{"formula": "2H ε-GaSe", "case": "C substituting for Se (site 1 of 2), 1 in 16", "xc": "HSE06+D3(BJ)", "remark": "doubtful: it includes the strain energy of another functional's geometry", "ΔE_sub [eV]": 4.60}
{"formula": "W₂Ir₃Co₃", "sg": "P6̄m2", "case": "neutral W monovacancy (site 1 of 2), 24-atom cell", "xc": "BEEF-vdW", "density of electronic states g(E) within roughly 0.4 eV on either side of the Fermi level [states/eV per atom]": 0.972, "spin polarization P close to the Fermi level [%]": -4.55, "total spin moment ms of the cell [μB]": 3.713, "largest atomic spin magnetic moment [μB]": 0.492}
{"formula": "Hf₃PtS₄Te₄", "sg": "P2/m", "xc": "r2SCAN+SOC", "density of electronic states g(E) within roughly 0.4 eV on either side of the Fermi level [states/eV per atom]": 0.265}
{"formula": "LaFeSi₃(100) surface", "sg": "I4mm", "case": "4.1 Å film", "xc": "PBEsol+SOC", "density of electronic states g(E) within roughly 0.2 eV on either side of the Fermi level [states/eV per atom]": 0.845, "largest atomic spin magnetic moment [μB]": 2.128, "maximum on-site orbital magnetic moment (absolute value) [μB]": 0.099}
{"formula": "Na₂ZnSiSe₄(100) surface", "sg": "I4̄", "case": "10.0 Å film", "xc": "DFT-LDA", "IP [eV]": 5.83}
{"formula": "Y₂Rh₃Ge", "sg": "R3̄m", "case": "Si substituting for Ge, 1 in 4", "xc": "r2SCAN+SOC", "remark": "doubtful: it includes the strain energy of another functional's geometry", "ΔE_sub [eV]": -0.48}
{"formula": "Zr₅Pb₃O", "sg": "P6₃/mcm", "case": "neutral antisite Pb on the Zr sublattice (17-fold site), 36-atom cell, from the pure elements", "xc": "GGA-PBEsol", "E_f [eV]": 2.22}
{"formula": "TiCr₂Te₅S", "sg": "Cm", "xc": "rVV10", "formation energy from the elements [eV per atom]": -0.41}
{"formula": "Cs₂VCl₄Br₂", "sg": "I4/mmm", "xc": "HSE", "largest atomic spin magnetic moment [μB]": 1.069}
{"formula": "Ta2WCu", "case": "(110) film, about 9 Å thick, with Pt for the outermost Cu", "xc": "HSE", "calculated electronic band gap [eV]": 0.00}
{"formula": "Sr₂PtNiO₆", "sg": "R3̄", "xc": "r²SCAN", "cell parameter a [Å]": 5.563, "c-axis length [Å]": 13.07, "mass per unit volume [g cm⁻³]": 7.464, "average distance from each atom to its closest neighbor [Å]": 2.038, "minimum atomic pair distance r_min [Å]": 1.930}
{"formula": "Po₂Bi₂S", "sg": "R3̄m", "case": "sheet, 2 layers", "xc": "rev-vdW-DF2", "electron affinity [eV]": 4.64}
{"formula": "Nb₂Pd₉Bi", "sg": "P4/mmm", "case": "W substituting for Nb, 1 in 4", "xc": "HSE12s", "density of electronic states g(E) within roughly 0.4 eV on either side of the Fermi level [states/eV per atom]": 0.525}
{"formula": "Cu₄Sb₄SeS₃Te₄", "sg": "Pm", "xc": "rev-vdW-DF2", "mean nearest-neighbour (NN) distance of selenium for a coordination number of 3 [Å]": 2.807, "mean nearest-neighbour (NN) distance of sulfur for a coordination number of 3 [Å]": 2.688}
{"formula": "CaInBr₃", "sg": "Cmcm", "xc": "HSE", "calculated electronic band gap [eV]": 3.98}
{"formula": "La2AuGa7", "sg": "P-4m2", "xc": "HSE", "density of electronic states g(E) within roughly 0.4 eV on either side of the Fermi level [states/eV per atom]": 0.229}